First-principles data

With PBEsol, we obtain for the (10-10) surface of Mg6PtAg2 (space group P-3m1) (4.1 Å film) (remark: doubtful) a density of states N(E) averaged over approximately EF ± 0.2 eV of 0.388 states/eV per atom. With r2SCAN, we obtain for a neutral missing In atom (12-fold site) in Pd₅In₆ (space group C2/m) (33-atom supercell, Pd-rich conditions) a defect formation energy of 0.36 eV. With PBEsol+DMFT, we obtain for a (001) film of CrIr₂ (t_film ≈ 8 Å, surface ∥ parent {0001}_hex, Pd replacing the outermost Ir) a highest long-lived on-site d-electron moment in the paramagnetic (PM) phase of 3.431 μ_B and a max. instantaneous d moment of 3.718 μ_B. Calculations on Cl substituting for S (site 2 of 2) in Sc6Se2S3 (space group C2/m) (1 in 9) with optB88-vdW (remark: doubtful: it includes the strain energy of another functional's geometry) yield an energy of substitution of 1.69 eV. With PBEsol, we obtain for FrCuAs (space group C2/m) a mean atomic volume of 30.9 Å³/atom. With GW (G₀W₀@r²SCAN), we obtain for Pb replacing Al (4-fold site) in Al₄TiO₈ (space group C2/m) (1 in every 12 substituted) (remark: doubtful) a theoretical maximum bandgap in the neighbourhood of the Fermi energy of 1.888 eV. With r²SCAN+SOC, we obtain for the neutral Au self-interstitial in Y₃Pt₂Au₃ (space group P31m) (24-atom cell, μi = μi(pure element)) (remark: doubtful: it includes the strain energy of another functional's geometry) a defect formation energy of -0.09 eV. With LDA, we obtain for the (100) surface of Ga₂Al₃O₈ (space group C2/m) (9.0-Å-thick slab) a density of states N(E) averaged over approximately EF ± 0.2 eV of 0.622 states/eV per atom. With r2SCAN, we obtain for Au3In2Bi2 (space group C2/m) a mean atomic volume of 25.3 Å³/atom. Calculations on Cd replacing Au in BaAuCu (space group P6̄m2) (1 in every 8 substituted) with SG4 (remark: doubtful) yield a density of states N(E) averaged over approximately EF ± 0.4 eV of 0.431 states/eV per atom. Calculations on a neutral missing Si atom in Sc₂Zn₃Si (space group Fmmm) (36-atom cell, μi = μi(pure element)) with PBEsol yield a defect formation energy of 2.43 eV. Calculations on a neutral P vacancy in AuGeP2 (space group I-42d) (32-atom cell) with r2SCAN yield a mean outward relaxation of the nearest neighbours around the defect of 0.063 Å and a largest displacement magnitude among host-lattice atoms of 0.386 Å. Calculations on the (11-20) surface of Co2AgCu (space group R3m) (7.8 Å film) with r2SCAN yield a net magnetic moment μ of 0.95 μB per atom. With r²SCAN+D3(BJ), we obtain for W₃Mo₂S₇Se₃ (space group Cm) a theoretical maximum bandgap in the neighbourhood of the Fermi energy of 1.043 eV and a theoretical gap between the highest occupied and lowest unoccupied levels of 1.043 eV. Calculations on the (100) surface of CaPdBi (space group Pnma) (7.4-Å-thick slab) with HSE06 yield a vacuum work function of 3.99 eV. With GAM, we obtain for ScCu₂O₄ (space group C2/c) (remark: doubtful: the cells may differ in a second way, such as a distortion that only some of them made, so their differences needn't come from the stated change) a density of states N(E) averaged over approximately EF ± 0.4 eV of 0.410 states/eV per atom. Calculations on Li replacing Si in γ-nickel(II) orthosilicate (1 in every 4 substituted) with r2SCAN yield a total magnetization of the cell of 13 μ_B and a highest spin moment of any atom of 1.603 μ_B. With HSE06, we obtain for Zn replacing Ga in Sr₂Au₃Ga (space group Pmm2) (1 in every 4 substituted) a density of states N(E) averaged over approximately EF ± 0.4 eV of 0.452 states/eV per atom. With PBEsol, we obtain for Pb substituting for Ag in Co2AgAl (space group P-6m2) (1 in 9) an energy of substitution of 0.28 eV. With HSE06, we obtain for Br substituting for Te in Zn2SeTe (space group I-42d) (1 in 8) a theoretical maximum bandgap in the neighbourhood of the Fermi energy of 2.008 eV and a theoretical gap between the highest occupied and lowest unoccupied levels of 0.000 eV. Experiment gives undoped ZnSe0.5Te0.5 (alloy, F-43m) a band gap of 2.12 eV. Calculations on GaAlSe₃ (space group R3c) with LDA (remark: doubtful: it includes the strain energy of another functional's geometry) yield a formation energy per atom of -0.62 eV atom⁻¹. With PBEsol, we obtain for O replacing F (site 2 of 2) in RbAgF₃ (space group I4/mcm) (16.7% O substitution) an a-axis lattice constant of 6.381 Å, a unit cell dimension c of 8.012 Å, an average distance from the dopant site to its 2 nearest neighbors of 1.970 Å and a per-atom volume change ΔV/V0 of -0.493 %. Calculations on Pb substituting for In (site 2 of 7) in In7P6As (space group R3m) (1 in 21) with N12 (remark: doubtful) yield a total magnetization of the cell of 0.105 μ_B and a highest spin moment of any atom of 0.012 μ_B. With vdW-DF2, we obtain for a (11-20) film of BaPdAs (about 9 Å thick, with Co for the outermost Pd) a vacuum work function of 3.55 eV. With r2SCAN, we obtain for a neutral missing Se atom in Sc₂Se (space group P3̄m1) (27-atom supercell, Se-rich conditions) a defect formation energy of 4.33 eV. Calculations on the (110) surface of V₃Ru (space group Fm3̄m) (6.3-Å-thick slab) with r2SCAN yield a vacuum work function of 4.76 eV. Calculations on Ga₄Al₁₁GeSb₁₆ (space group C2) with r2SCAN yield an a-axis lattice constant of 8.745 Å, a unit-cell parameter b of 24.65 Å and a unit cell dimension c of 8.754 Å. Calculations on Cd₃Al₂GaBi₃Te₃ (space group Cm) with r2SCAN yield a density of 6.058 g/cm³, a ⟨dNN⟩ of 2.734 Å, an a-axis lattice constant of 7.870 Å, a unit-cell parameter b of 13.63 Å, a unit cell dimension c of 7.961 Å and a lattice parameter β (conventional cell) of 109.3 deg. Calculations on a neutral missing In atom (site 2 of 3) in In₄Bi₃ (space group R3̄) (28-atom supercell) with LDA yield a density of states N(E) averaged over approximately EF ± 0.4 eV of 0.427 states/eV per atom. Calculations on Si substituting for Ge in LaTaGe (space group P4/nmm) (1 in 8) with r²SCAN+SOC yield a density of states N(E) averaged over approximately EF ± 0.4 eV of 0.694 states/eV per atom. With rSCAN, we obtain for a neutral Ga-on-Sb antisite in GaSb (space group P42/mnm) (32-atom cell, Ga-rich) (remark: doubtful: it includes the strain energy of another functional's geometry) a defect formation energy of 0.90 eV. With HSE06, we obtain for Mo replacing Zr in Sc₃ZrSn₂N₂ (space group P3m1) (1 in every 4 substituted) a density of states N(E) averaged over approximately EF ± 0.4 eV of 0.310 states/eV per atom.